Computed values

formula & symmetry & theory & remark & result \\
\hline
Ru (10-11) twin with two B & - & our DFT code (PBE) & - & GB energy -1.11 J m-2; work of separation (WoS) 4.58 J m-2; GB embrittlement potency 0.740 eV per solute \\
GaGeLiO$_4$ & P4$_1$22, #91 & r2SCAN+rVV10 & - & heat of formation -2.1 eV/atom \\
rock-salt ZnS & Fm-3m & PBE & - & net magnetization 0.0 μB per atom \\
B$_2$GeIn$_3$Ir$_4$ & C2, #5 & r²SCAN & - & volume 16 Å^3/atom \\
silicon doped with 3×10¹⁶ cm⁻³ gallium and strained by +0.3% & - & VASP (PBEsol) & the next with an even envelope & energy difference between the ground state and the next level 20.0 meV \\
AsPdTe(100) surface & P2$_1$3, #198 & learned potential, on a structure that it relaxed and DFT didn't & - & carbon adatom adsorption energy E$_{ad}$ predicted by an ML potential on its own relaxed structure 4.04 eV; MLIP adsorption energy of CH$_3$ (MLIP-relaxed structure) 0.33 eV; MLP-predicted E$_{ad}$ of C minus that of CH$_3$ on the MLP-relaxed structure 3.71 eV \\
Ru$_2$SiTi(100) surface & Fm-3m, #225 & r2SCAN+rVV10 & - & work function 3.6 eV \\
S$_2$Zn & P2$_1$2$_1$2$_1$, #19 & r²SCAN & - & net magnetization 0.0 μB per atom \\